Calculated properties

Ce3PbSn6 in Cmmm was studied in r²SCAN, where its calculated E_gap equals 0.00 eV. orthorhombic CsSr2NpO5 in Immm was studied in r²SCAN, where its formation energy per atom equals -2.99 eV/atom.